compound & system & theory & remark & initial-state Zn 1s binding-energy shift (relative to its element's mean in the defect-free film) [eV] & initial-state Zn 1s binding-energy shift (relative to the same atom without the defect) [eV] \\
\hline
non-crystalline In–Ga–Zn oxide with [In]:[Ga]:[Zn] = 1:1:4 & Zn atom (bonded to 4 O; 3.32 Å from the defect) at an O vacancy holding one H (charge -1; as H on metal; the missing O was bonded to 1 In and 2 Zn; nearest metals Zn at 1.6 Å, Zn at 1.8 Å, In at 1.8 Å, In at 2.8 Å and Zn at 2.8 Å) & r²SCAN & not checked against measurements; a learned potential made the glass; metals trap two of the electrons, and in HSE06 such forms are almost never as stable as charge +1; without the cell's charged background, about 0.2 eV higher per unit of positive charge; with the core hole its sign may differ & -0.44 & 0.04 \\
amorphous Ga-Zn oxide (Ga:Zn = 1:1) & Zn atom (bonded to 5 O; 3.00 Å from the defect) at interstitial H (charge -1; as H on metal; nearest metals Ga at 1.6 Å, Ga at 2.5 Å, Zn at 2.7 Å, Ga at 2.8 Å and Zn at 3.0 Å) & r²SCAN & not checked against measurements; a learned potential made the glass; usually not the lowest form at this charge; includes a lasting rearrangement of the glass; without the cell's charged background, about 0.2 eV higher per unit of positive charge; with the core hole its sign may differ & -0.16 & 0.06 \\
amorphous Ga-Zn-O with Ga:Zn = 1:5 & Zn atom (bonded to 4 O; 3.68 Å from the defect) at an O vacancy (charge +2; the missing O was bonded to 1 Ga and 2 Zn; nearest metals Ga at 1.8 Å, Zn at 2.1 Å, Zn at 2.5 Å, Zn at 3.2 Å and Zn at 3.6 Å) & r²SCAN & not checked against measurements; a learned potential made the glass; without the cell's charged background, about 0.2 eV higher per unit of positive charge; with the core hole its sign may differ & 0.67 & 0.31 \\
amorphous In-Zn-O with In:Zn = 1:2 & Zn atom (bonded to 4 O; 2.50 Å from the defect) at interstitial H (charge +1; as a hydroxyl; nearest metals Zn at 2.3 Å, Zn at 2.5 Å, Zn at 2.5 Å, In at 2.6 Å and Zn at 2.7 Å) & r²SCAN & not checked against measurements; a learned potential made the glass; without the cell's charged background, about 0.2 eV higher per unit of positive charge; with the core hole its sign may differ & 0.16 & -0.24 \\
non-crystalline In–Ga–Zn oxide with [In]:[Ga]:[Zn] = 4:2:3 & Zn atom (bonded to 4 O; to 5 O without the defect; 3.50 Å from the defect) at an O vacancy with one H 2.8 Å away (charge -1; as H on metal; the missing O was bonded to 3 In; the metals nearest to the vacant site are In at 1.9 Å, In at 2.0 Å, In at 2.5 Å, In at 3.1 Å and In at 3.2 Å) & r²SCAN & not checked against measurements; a learned potential made the glass; metals trap two of the electrons, and in HSE06 such forms are almost never as stable as charge +1; without the cell's charged background, about 0.2 eV higher per unit of positive charge; with the core hole its sign may differ & -0.20 & 0.12 \\
amorphous In-Zn-O with In:Zn = 1:5 & Zn atom (bonded to 4 O; to 5 O without the defect; 2.26 Å from the defect) at an O vacancy (charge +2; the missing O was bonded to 4 Zn; nearest metals Zn at 1.9 Å, Zn at 1.9 Å, Zn at 2.1 Å, Zn at 2.3 Å and Zn at 3.4 Å) & r²SCAN & not checked against measurements; a learned potential made the glass; includes a lasting rearrangement of the glass; without the cell's charged background, about 0.2 eV higher per unit of positive charge; with the core hole its sign may differ & 0.63 & 0.73 \\
non-crystalline In–Ga–Zn oxide with [In]:[Ga]:[Zn] = 5:1:3 & Zn atom (neighbours O at 1.98, 2.00, 2.06 and 2.35 Å; H at 1.68 Å; nearest metal Zn at 2.65 Å; 1.68 Å from the defect) at interstitial H (charge -1; as H on metal; nearest metals Zn at 1.7 Å, In at 1.9 Å, Zn at 2.6 Å, In at 3.2 Å and In at 3.3 Å) & r²SCAN & not checked against measurements; a learned potential made the glass; usually not the lowest form at this charge; includes a lasting rearrangement of the glass; without the cell's charged background, about 0.2 eV higher per unit of positive charge; with the core hole its sign may differ & 0.46 & 0.05 \\
non-crystalline In–Ga–Zn oxide with [In]:[Ga]:[Zn] = 2:1:2 & Zn atom (bonded to 4 O and 1 H; to 5 O without the defect; 1.68 Å from the defect) at interstitial H (charge -1; as H on metal; nearest metals Zn at 1.7 Å, Zn at 1.7 Å, In at 3.2 Å, In at 3.2 Å and Zn at 3.5 Å) & r²SCAN & not checked against measurements; a learned potential made the glass; usually not the lowest form at this charge; without the cell's charged background, about 0.2 eV higher per unit of positive charge; with the core hole its sign may differ & -0.07 & 0.17 \\
non-crystalline In–Ga–Zn oxide with [In]:[Ga]:[Zn] = 1:4:1 & Zn atom (bonded to 4 O; to 5 O without the defect; 2.39 Å from the defect) at an O vacancy (charge +2; the missing O was bonded to 2 Ga and 1 Zn; nearest metals Ga at 2.3 Å, Zn at 2.4 Å, Ga at 2.6 Å, Ga at 3.5 Å and Ga at 3.6 Å) & r²SCAN & not checked against measurements; a learned potential made the glass; without the cell's charged background, about 0.2 eV higher per unit of positive charge; with the core hole its sign may differ & 0.23 & 0.64 \\
amorphous Ga-Zn oxide (Ga:Zn = 1:2) & Zn atom (bonded to 4 O; 3.25 Å from the defect) at an O vacancy with one H 2.1 Å away (charge +1; as H on metal; the missing O was bonded to 3 Ga; the metals nearest to the vacant site are Ga at 1.9 Å, Ga at 2.2 Å, Ga at 2.4 Å, Zn at 2.6 Å and Zn at 2.7 Å) & r²SCAN & not checked against measurements; a learned potential made the glass; without the cell's charged background, about 0.2 eV higher per unit of positive charge; with the core hole its sign may differ & -0.11 & 0.01 \\
amorphous In-Ga-Zn oxide (In:Ga:Zn = 1:3:6) & Zn atom (bonded to 4 O; 3.29 Å from the defect) at interstitial H (charge -1; as H on metal; nearest metals Zn at 1.6 Å, Zn at 1.8 Å, Ga at 2.5 Å, Zn at 3.1 Å and Zn at 3.3 Å) & r²SCAN & not checked against measurements; a learned potential made the glass; usually not the lowest form at this charge; without the cell's charged background, about 0.2 eV higher per unit of positive charge; with the core hole its sign may differ & -0.02 & 0.02 \\
non-crystalline In–Ga–Zn oxide with [In]:[Ga]:[Zn] = 2:1:3 & Zn atom (bonded to 4 O; 3.82 Å from the defect) at interstitial H (charge -1; as H on metal; nearest metals Ga at 1.6 Å, Zn at 1.9 Å, Zn at 3.1 Å, In at 3.2 Å and In at 3.3 Å) & r²SCAN & not checked against measurements; a learned potential made the glass; usually not the lowest form at this charge; includes a lasting rearrangement of the glass; without the cell's charged background, about 0.2 eV higher per unit of positive charge; with the core hole its sign may differ & 0.15 & -0.06 \\
non-crystalline In–Ga–Zn oxide with [In]:[Ga]:[Zn] = 3:1:1 & Zn atom (bonded to 4 O; 3.06 Å from the defect) at an O vacancy (charge +2; the missing O was bonded to 2 In and 2 Zn; nearest metals Zn at 2.1 Å, In at 2.2 Å, In at 2.4 Å, Zn at 3.1 Å and In at 3.8 Å) & r²SCAN & not checked against measurements; a learned potential made the glass; without the cell's charged background, about 0.2 eV higher per unit of positive charge; with the core hole its sign may differ & 0.15 & -0.08 \\
non-crystalline In–Ga–Zn oxide with [In]:[Ga]:[Zn] = 1:3:2 & Zn atom (bonded to 5 O; 3.26 Å from the defect) at an O vacancy with one H 2.1 Å away (charge -1; as H on metal; the missing O was bonded to 1 In, 1 Ga and 1 Zn; the metals nearest to the vacant site are Zn at 1.5 Å, Ga at 1.6 Å, In at 2.4 Å, Ga at 3.1 Å and Zn at 3.3 Å) & r²SCAN & not checked against measurements; a learned potential made the glass; the structure isn't a minimum in HSE06; metals trap two of the electrons, and in HSE06 such forms are almost never as stable as charge +1; without the cell's charged background, about 0.2 eV higher per unit of positive charge; with the core hole its sign may differ & -0.13 & -0.07 \\
non-crystalline In–Ga–Zn oxide with [In]:[Ga]:[Zn] = 1:1:2 & Zn atom (bonded to 4 O; 1.72 Å from the defect) at an O vacancy (charge +2; the missing O was bonded to 1 Ga and 3 Zn; nearest metals Zn at 1.7 Å, Zn at 2.4 Å, Ga at 2.4 Å, Zn at 3.0 Å and Ga at 3.3 Å) & r²SCAN & not checked against measurements; a learned potential made the glass; includes a lasting rearrangement of the glass; without the cell's charged background, about 0.2 eV higher per unit of positive charge; with the core hole its sign may differ & 0.17 & 0.04 \\